{"compound": "Bi2Sb2STe5", "space_group": "Cm", "system": "neutral antimony vacancy (site 2 of 2), pure-element reservoirs, 30-atom supercell", "method": "PBEsol+D3", "remark": "doubtful: it includes the strain energy of another functional's geometry", "formation energy E_f [eV]": 2.42}
{"compound": "Ru3RhAl4(110) slab", "space_group": "P4/mmm", "system": "10.5 Å thick film", "method": "HSE06 hybrid DFT", "work function Φ [eV]": 4.82}
{"compound": "PtPd4Ni4(110) slab", "space_group": "I4/mmm", "system": "11.3 Å thick film", "method": "DFT (PBEsol)", "γ_surf [J m⁻²]": 1.97}
{"compound": "Mg4Ir2GeSi", "space_group": "P-6m2", "system": "antimony-on-germanium substitution, 1 out of 4", "method": "DFT (PBEsol)", "ΔE_sub [eV]": 0.59}
{"compound": "KGa3", "space_group": "F222", "system": "aluminum-on-gallium substitution (5-fold site), 1 out of 18", "method": "r2SCAN meta-GGA", "cell parameter a [Å]": 8.799, "unit-cell edge length b [Å]": 8.851, "unit cell dimension c [Å]": 14.74, "⟨d⟩ from the doped site to its 5 NNs [Å]": 2.605, "lattice volume change on a per-atom basis [%]": 0.340}
{"compound": "Ba3Sn2O7", "space_group": "Cmmm", "method": "r2SCAN meta-GGA", "cell parameter a [Å]": 4.162, "unit-cell edge length b [Å]": 22.30, "unit cell dimension c [Å]": 4.072}
{"compound": "CsGdMnSe3", "space_group": "Cmcm", "method": "r2SCAN meta-GGA", "remark": "not the ground state", "calculated widest DOS gap near the Fermi level EF [eV]": 1.347, "calculated E_LUMO − E_HOMO [eV]": 1.347}
{"compound": "PbFCl-type NdSF(001) slab", "system": "6.8 Å thick film", "method": "DFT (PBEsol)", "net spin moment [μB/atom]": 1.00}
{"compound": "K2TaRuO6", "space_group": "Fm-3m", "system": "molybdenum-on-tantalum substitution, 1 out of 4", "method": "DFT (PBEsol)", "remark": "not the ground state; doubtful", "ΔE_sub [eV]": 2.46}
{"compound": "GeSi2", "space_group": "Pmna", "system": "Al substituting for Si (next to 4 Si), 1 in 16", "method": "r2SCAN meta-GGA", "ΔE_sub [eV]": 0.77}
{"compound": "ordered Zr0.5Ti0.5I2", "system": "neutral titanium on the zirconium site in a sheet, 36-site supercell", "method": "HISS", "remark": "doubtful", "calculated E_LUMO − E_HOMO [eV]": 0.434}
{"compound": "W4Ir4MnCo7", "space_group": "Cm", "system": "dopants on nearby sites", "method": "r2SCAN+rVV10", "remark": "doubtful: it includes the strain energy of another functional's geometry", "E(pair) − E(isolated defects) [eV]": 0.260}
{"compound": "BaNb4O6", "space_group": "Cmmm", "system": "carbon-on-oxygen substitution (4-fold site), 1 out of 18", "method": "r2SCAN+D3(BJ)", "remark": "doubtful: it includes the strain energy of another functional's geometry", "ΔE_sub [eV]": 5.07}
{"compound": "CuPSe", "space_group": "Pnma", "method": "r2SCAN meta-GGA", "formation energy per atom [eV atom⁻¹]": -0.19}
{"compound": "Zr2N(001) slab", "space_group": "I41/amd", "system": "11.9 Å thick film", "method": "DFT (PBEsol)", "DOS near EF (about ±0.2 eV) [states/eV per atom]": 0.537}
{"compound": "Sc6AlN7", "space_group": "I4/mmm", "method": "BEEF-vdW", "formation energy per atom [eV atom⁻¹]": -1.74}
{"compound": "IrNi2", "space_group": "I4/mmm", "method": "optB86b-vdW", "remark": "doubtful: it includes the strain energy of another functional's geometry", "formation energy per atom [eV atom⁻¹]": 0.06}
{"compound": "BaGa3Al", "system": "(100) thin film, approximately 11 Å thick, with Sn on the outermost Al sites", "method": "HSE06 hybrid DFT", "remark": "doubtful", "DOS near EF (about ±0.2 eV) [states/eV per atom]": 0.315}
{"compound": "Ti2As", "space_group": "P31m", "system": "molybdenum-on-titanium substitution (11-fold site), 1 out of 18", "method": "PET-MAD-S 1.6 (machine-learned potential)", "ΔE_sub [eV]": 1.38}
{"compound": "Ca3Ni2Zn2Sb4", "space_group": "P-3m1", "system": "Al substituting for Zn, 1 in 6", "method": "r2SCAN+SOC", "DOS near EF (about ±0.4 eV) [states/eV per atom]": 0.446}
{"compound": "SrPd2Bi", "space_group": "R-3m", "method": "MS1", "remark": "doubtful", "DOS near EF (about ±0.4 eV) [states/eV per atom]": 0.462}
{"compound": "Fe5B2Si", "space_group": "I4/mcm", "system": "cadmium-on-silicon substitution, 1 out of 4", "method": "HSE06 hybrid DFT", "DOS near EF (about ±0.4 eV) [states/eV per atom]": 0.258, "degree of spin polarisation around EF [%]": -20.32, "total magnetic moment per cell [μB]": 53.39, "maximum atom-resolved spin moment [μB]": 2.955}
{"compound": "ordered ScAs0.5Sb0.5(11-20) slab", "space_group": "R-3m", "system": "5.9 Å thick film", "method": "DFT (PBEsol)", "work function Φ [eV]": 4.24}
{"compound": "AgMnO2(100) slab", "space_group": "C2/m", "system": "10.7 Å thick film", "method": "PBEsol+SOC", "remark": "not the ground state; doubtful: it includes the strain energy of another functional's geometry", "γ_surf [J m⁻²]": 0.36}